Q: What does r²SCAN+rVV10 shifted to the HSE06 gap give for PbBaBr4 [P4/mmm, tetragonal]?
A: The refractive index at 589 nm (E ⊥ c) is 2.11 and the RI at 589 nm (along c) is 2.09.

Q: What does r²SCAN shifted to the HSE06 gap give for PdCrSnO6 [P42nm]?
A: The refractive index at 589 nm (E ⊥ c) is 3.00 and the RI at 589 nm (along c) is 3.31.

Q: What does r²SCAN shifted to the HSE06 gap give for La3PO3 [C2/m, monoclinic]?
A: The n(589 nm) at 6° from the a axis is 2.64, the refractive index approximately perpendicular to (001) at a wavelength of 589 nm is 2.76 and the index of refraction for b-polarized light (589 nm) is 3.70.

Q: What does r²SCAN shifted to the HSE06 gap give for NbAgRb2O4 [I-4, tetragonal]?
A: The refractive index at 589 nm (E ⊥ c) is 1.84 and the RI at 589 nm (along c) is 1.82.

Q: What does r²SCAN+U shifted to the HSE06 gap give for AlMnFrF6 [Imma, orthorhombic]?
A: The refractive index n along [100] at λ = 589 nm is 1.50, the index of refraction for b-polarized light (589 nm) is 1.50 and the RI at 589 nm (along c) is 1.49.

Q: What does r²SCAN shifted to the HSE06 gap give for Sm2Te4O11 [C2/c]?
A: The refractive index (589 nm, 46° from c) is 1.99, the index of refraction for b-polarized light (589 nm) is 2.13 and the n(589 nm) at 30° from the a axis is 2.24.

Q: What does r²SCAN+U shifted to the HSE06 gap give for Mo2ScO6 [P2_1, monoclinic]?
A: The n(589 nm) at 8° from the a axis is 2.56, the refractive index approximately perpendicular to (001) at a wavelength of 589 nm is 2.68 and the index of refraction for b-polarized light (589 nm) is 3.01.

Q: What does r²SCAN shifted to the HSE06 gap give for Sn3Ca2O8 [C2/m, monoclinic]?
A: The refractive index along a* (λ = 589 nm) is 1.82, the RI at 589 nm (along c) is 1.86 and the index of refraction for b-polarized light (589 nm) is 1.87.

Task: estimate the r²SCAN+U shifted to the HSE06 gap result for manganese(III) fluoride [P2_1/c, monoclinic].
Answer: refractive index along c* at a wavelength of 589 nm 1.69, index of refraction for b-polarized light (589 nm) 1.80 and refractive index n along [100] at λ = 589 nm 1.81

Q: What does r²SCAN+rVV10 shifted to the HSE06 gap give for TaOBr2 [C2/m, monoclinic]?
A: The refractive index along a* (λ = 589 nm) is 2.27, the index of refraction for b-polarized light (589 nm) is 2.45 and the RI at 589 nm (along c) is 2.76.

Task: estimate the r²SCAN shifted to the HSE06 gap result for V2PaK3O8 [C2/m, monoclinic].
Answer: n(589 nm) at 30° from the a axis 1.99, index of refraction for b-polarized light (589 nm) 2.00 and refractive index (589 nm, 33° from c) 2.01

Q: What does r²SCAN shifted to the HSE06 gap give for PrBO3 [Pnma]?
A: The refractive index n along [100] at λ = 589 nm is 1.81, the index of refraction for b-polarized light (589 nm) is 1.89 and the RI at 589 nm (along c) is 1.89.